First-principles data

We ran MACE-MPA-0 (machine-learned potential) on CrMoPt2Pd2 (space group Pmm2) and found that its VRH shear modulus G is 90.70 GPa, its Young's modulus (Voigt–Reuss–Hill average) is 236.6 GPa, its highest phonon frequency at q = 0 for the cell used in the calculation is 196.2 cm-1, its ν<sub>H</sub> is 0.304, its aggregate compressional wave velocity V<sub>P</sub> is 4.846 km s⁻¹ and its aggregate shear-wave velocity V<sub>S</sub> is 2.570 km s⁻¹.

We ran PET-OMAD-S (machine-learned potential) on GaIn<sub>6</sub>As<sub>2</sub>Sb<sub>5</sub> (space group R3m) and found that its VRH shear modulus G is 21.22 GPa, its Young's modulus (Voigt–Reuss–Hill average) is 55.06 GPa, its stiffness matrix element C11 is 75.99 GPa, its stiffness matrix element C12 is 29.07 GPa, its stiffness matrix element C13 is 28.53 GPa and its stiffness matrix element C33 is 83.06 GPa.

We ran SevenNet-0 (machine-learned potential) on ZnCdMgO<sub>3</sub> (space group C2/m) and found that its VRH shear modulus G is 49.71 GPa, its Young's modulus (Voigt–Reuss–Hill average) is 132.9 GPa and its ν<sub>H</sub> is 0.337.

When Y<sub>6</sub>S<sub>3</sub>Te<sub>2</sub>Se<sub>4</sub> (space group P1) is calculated with MACE-MPA-0+D3(BJ) (machine-learned potential), the VRH shear modulus G is 13.34 GPa, the Young's modulus (Voigt–Reuss–Hill average) is 34.47 GPa, the highest phonon frequency at q = 0 for the cell used in the calculation is 270.8 cm-1, the mixing energy relative to Y<sub>2</sub>SSe<sub>2</sub> and Y<sub>2</sub>STe<sub>2</sub> in the R3m structure is 10.28 meV/atom and the ν<sub>H</sub> is 0.292.

We ran AM05 on Tl<sub>2</sub>MgSiSe<sub>4</sub> (space group I-42m) and found that its VRH shear modulus G is 11.44 GPa, its Young's modulus (Voigt–Reuss–Hill average) is 30.03 GPa, its stiffness matrix element C11 is 40.97 GPa, its stiffness matrix element C12 is 16.71 GPa and its stiffness matrix element C13 is 14.29 GPa.

We ran EAM (force field) on Pt<sub>7</sub>PdCo (space group Fmm2) and found that its VRH shear modulus G is 72.91 GPa, its Young's modulus (Voigt–Reuss–Hill average) is 201.7 GPa, its highest phonon frequency at q = 0 for the cell used in the calculation is 200.0 cm-1, its ν<sub>H</sub> is 0.383, its aggregate compressional wave velocity V<sub>P</sub> is 4.442 km s⁻¹ and its aggregate shear-wave velocity V<sub>S</sub> is 1.936 km s⁻¹.

When Hf4VGa3 (space group I4/mcm) is calculated with SevenNet-0 (machine-learned potential), the VRH shear modulus G is 18.62 GPa, the Young's modulus (Voigt–Reuss–Hill average) is 53.20 GPa, the stiffness matrix element C11 is 146.0 GPa, the stiffness matrix element C12 is 110.7 GPa, the stiffness matrix element C13 is 112.8 GPa and the stiffness matrix element C33 is 149.7 GPa.

When InAl<sub>4</sub>P<sub>2</sub>Sb<sub>3</sub> (space group Imm2) is calculated with PET-OMat-S (machine-learned potential), the VRH shear modulus G is 30.86 GPa, the Young's modulus (Voigt–Reuss–Hill average) is 78.18 GPa, the highest phonon frequency at q = 0 for the cell used in the calculation is 404.1 cm-1, the mixing energy relative to In<sub>5</sub>P<sub>2</sub>Sb<sub>3</sub> and Al<sub>5</sub>P<sub>2</sub>Sb<sub>3</sub> in the Imm2 structure is 13.22 meV/atom, the ν<sub>H</sub> is 0.267 and the Vickers hardness (empirical model) is 4.660 GPa.